Compound, Case, Method, Remark, Result
cleavage of the Si–Si bond in the Si cluster model Si(OH)F2-SiH3 by aqueous OH⁻, "3 added explicit waters, c(etchant) = 1 mol/L, along the associative path", ωB97M-V/SMD//B3LYP-D4, this method missed its lab check, activation free energy at 25 °C (largest rise from the reactants or any earlier minimum) 50.5 kJ mol⁻¹; log10 of the reaction rate per bond in 1/s from the Eyring equation at 25 °C with 1 M etchant 3.9; log10 of the dilute-limit bimolecular TST rate constant per bond in M⁻¹ s⁻¹ at 25 °C 9.5
HF-mediated Si–N bond cleavage in the Si(NH2)3-N(SiH3)2 cluster model of SiN_x in water, "3 added explicit waters, c(etchant) = 1 mol/L, along the associative path", r2SCAN-D4/SMD//B3LYP-D4, "this method missed its lab check; probably overstates the barrier, as another protonated group would leave first; ωB97M-V's Si-N barriers are far below those from measured etch rates", "free energy of activation ΔG_act (25 °C, max. rise from reactants or any prior minimum, even off-path) 66.2 kJ mol⁻¹; log10 of the reaction rate per bond in 1/s from the Eyring equation at 25 °C with 1 M etchant 1.2"
the aqueous oxidation of the Si-Si bond of Si(OH)F2-SiH3 (a cluster model of silicon) by peracetic acid, "3 further explicit waters, etchant at 1 mol/L, multistep oxidation", r2SCAN-D4/SMD//B3LYP-D4, this method missed its lab check, activation free energy at 25 °C (largest rise from the reactants or any earlier minimum) 33.8 kJ mol⁻¹; log10 of the reaction rate per bond in 1/s from the Eyring equation at 25 °C with 1 M etchant 6.9
the aqueous oxidation of the Ge-Si bond of Ge(SiH3)2(OH)-SiH3 (a cluster model of SiGe) by HO2⁻, "3 further explicit waters, etchant at 1 mol/L, multistep oxidation", ωB97M-V/C-PCM//B3LYP-D4, this method missed its lab check; ωB97M-V's barriers for Ge and SiGe are far above those from measured etch rates, activation free energy at 25 °C (largest rise from the reactants or any earlier minimum) 40.7 kJ mol⁻¹; log10 of the reaction rate per bond in 1/s from the Eyring equation at 25 °C with 1 M etchant 5.7
the aqueous cleavage of the Si-H bond of Si(OSiH3)3-H (a cluster model of silicon's native oxide) by water (helped by H3PO4), "3 further explicit waters, etchant at 1 mol/L, associative path", r2SCAN-D4/SMD//B3LYP-D4, this method missed its lab check, activation free energy at 25 °C (largest rise from the reactants or any earlier minimum) 90.3 kJ mol⁻¹; log10 of the reaction rate per bond in 1/s from the Eyring equation at 25 °C with 1 M etchant -3.0
aqueous Si–Ge cleavage reaction between OH⁻ and Si(OSiH3)(GeH3)2-GeH3 (a molecular model of SiGe with a native oxide overlayer), "3 added explicit waters, c(etchant) = 1 mol/L, along the associative path", LC-ωPBE-D3(BJ)/SMD//B3LYP-D4, "this method missed its lab check; rough, as its top isn't a saddle; ωB97M-V's barriers for Ge and SiGe are far above those from measured etch rates", activation free energy at 25 °C (largest rise from the reactants or any earlier minimum) 38.4 kJ mol⁻¹; log10 of the reaction rate per bond in 1/s from the Eyring equation at 25 °C with 1 M etchant 6.1
aqueous cleavage of the Si-O bond of Si(CH3)3-OSiH3 (a cluster model of a low-k organosilicate) by NH2OH (by its O), "3 added explicit waters, c(etchant) = 1 mol/L, along the associative path", ωB97M-V/SMD//B3LYP-D4, this method missed its lab check, activation free energy at 25 °C (largest rise from the reactants or any earlier minimum) 109.8 kJ mol⁻¹; log10 of the reaction rate per bond in 1/s from the Eyring equation at 25 °C with 1 M etchant -6.4; log10 of the dilute-limit bimolecular TST rate constant per bond in M⁻¹ s⁻¹ at 25 °C -6.4
the aqueous cleavage of the Si-C bond of Si(OSiH3)3-CH3 (a cluster model of a low-k organosilicate) by HF with H3O⁺, "3 further explicit waters, etchant at 1 mol/L, its parts already together, associative path", r2SCAN-D4/SMD//B3LYP-D4, this method missed its lab check, activation free energy at 25 °C (largest rise from the reactants or any earlier minimum) 164.0 kJ mol⁻¹; base-10 logarithm of the per-bond Eyring rate in s⁻¹ at 25 °C and a pre-associated etchant concentration of 1 mol L⁻¹ -15.9